crystal; symmetry; functional; result
Fe5Pt4; I4/mmm, no. 139; r2SCAN meta-GGA; "interband contribution to ε2 at 0.5 eV 49; interband contribution to ε2 at 0.75 eV 37; interband contribution to ε2 at 1 eV 29; interband contribution to ε2 at 1.25 eV 31; interband contribution to ε2 at 1.5 eV 26; interband contribution to ε2 at 2 eV 30"
Mg2CoGa8; P4/mmm, no. 123; r2SCAN meta-GGA; "interband contribution to ε2 at 0.5 eV 128; interband contribution to ε2 at 0.75 eV 108; interband contribution to ε2 at 1 eV 73; interband contribution to ε2 at 1.25 eV 56; interband contribution to ε2 at 1.5 eV 45; interband contribution to ε2 at 2 eV 40"
ScWSi; Pnma, no. 62; r2SCAN meta-GGA; "interband contribution to ε2 at 0.5 eV 32; interband contribution to ε2 at 0.75 eV 24; interband contribution to ε2 at 1 eV 26; interband contribution to ε2 at 1.25 eV 25; interband contribution to ε2 at 1.5 eV 23; interband contribution to ε2 at 2 eV 20"
Ba2Pt4ZnSn3; P-4m2, no. 115; r2SCAN meta-GGA; "interband contribution to ε2 at 3 eV 7.4; interband contribution to ε2 at 5 eV 6.0"